Calculated properties

When cubic CuZn (#221) (in shear on (110) along [1-11], other stresses relaxed) is calculated with r2SCAN (remark: so low a stress is rough, and there may be a later peak), the true shear stress τ at γ = 7% is 0.58 GPa.

We ran PBEsol on orthorhombic Ag3Sn (#59) (D0a structure, axes b < c < a, in shear on (001) along [010], other stresses relaxed) and found that its true shear stress τ at γ = 1.4% is 0.48 GPa, its true shear stress τ at γ = 3.5% is 1.15 GPa, its true shear stress τ at γ = 7% is 2.08 GPa, its true shear stress τ at γ = 8.8% is 2.43 GPa, its true shear stress τ at γ = 10.5% is 2.65 GPa and its true shear stress τ at γ = 12% is 2.78 GPa.

When hexagonal WS2 (tungsten disulfide) (#194) (2H polytype, in shear on (0001) along [2-1-10], other stresses relaxed) is calculated with optB88-vdW, the true shear stress τ at γ = 1.4% is 0.19 GPa, the true shear stress τ at γ = 3.5% is 0.43 GPa, the true shear stress τ at γ = 5.2% is 0.53 GPa, the true shear stress τ at γ = 6.1% is 0.56 GPa, the true shear stress τ at γ = 6.5% is 0.56 GPa and the true shear stress τ at γ = 7% is 0.56 GPa.

We ran RPBE on orthorhombic HfO2 (hafnium oxide) (#29) (polar orthorhombic structure, axes b < c < a, in shear on (001) along [010], other stresses relaxed) and found that its true shear stress τ at γ = 10.5% is 7.27 GPa.

We ran RPBE on Ni2Si (Pnma) (Co2Si-type structure, axes b < a < c, in shear on (010) along [001], other stresses relaxed) and found that its true shear stress τ at γ = 1.4% is 0.74 GPa, its true shear stress τ at γ = 3.5% is 1.84 GPa, its true shear stress τ at γ = 7% is 3.48 GPa, its true shear stress τ at γ = 10.5% is 4.69 GPa, its true shear stress τ at γ = 14% is 5.30 GPa and its true shear stress τ at γ = 17.5% is 5.45 GPa.

We ran RPBE on IrAl3 (P63/mmc) (Na3As-type structure, in shear on (0001) along [-12-10], other stresses relaxed) and found that its true shear stress τ at γ = 1.4% is 0.68 GPa, its true shear stress τ at γ = 3.5% is 1.69 GPa, its true shear stress τ at γ = 7% is 3.28 GPa, its true shear stress τ at γ = 10.5% is 4.77 GPa, its true shear stress τ at γ = 14% is 6.19 GPa and its true shear stress τ at γ = 17.5% is 7.12 GPa.

We ran RPBE on Ru (Fm-3m) (in shear on (111) along [11-2], other stresses relaxed) and found that its true shear stress τ at γ = 1.4% is 1.92 GPa, its true shear stress τ at γ = 3.5% is 4.72 GPa and its true shear stress τ at γ = 7% is 9.48 GPa.

We ran RPBE on IrSi (Pnma) (MnP-type structure, axes b < a < c, in shear on (101) along [010], other stresses relaxed) and found that its true shear stress τ at γ = 1.4% is 1.40 GPa, its true shear stress τ at γ = 3.5% is 3.45 GPa, its true shear stress τ at γ = 7% is 6.48 GPa, its true shear stress τ at γ = 10.5% is 8.55 GPa and its true shear stress τ at γ = 14% is 9.60 GPa.

We ran PBEsol on rhombohedral PtCoO2 (platinum cobalt oxide) (#166) (delafossite structure, in shear on (0001) along [0-110], other stresses relaxed) and found that its true shear stress τ at γ = 1.4% is 1.17 GPa, its true shear stress τ at γ = 3.5% is 2.92 GPa, its true shear stress τ at γ = 7% is 5.91 GPa, its true shear stress τ at γ = 10.5% is 8.99 GPa, its true shear stress τ at γ = 14% is 12.2 GPa and its true shear stress τ at γ = 17.5% is 15.6 GPa.

We ran RPBE on Mo5Si3 (I4/mcm) (W5Si3-type structure, in shear on (110) along [1-11], other stresses relaxed) and found that its true shear stress τ at γ = 21% is 17.0 GPa, its true shear stress τ at γ = 23.4% is 17.4 GPa, its true shear stress τ at γ = 24.5% is 17.4 GPa, its true shear stress τ at γ = 25.4% is 17.2 GPa and its true shear stress τ at γ = 26.2% is 16.0 GPa.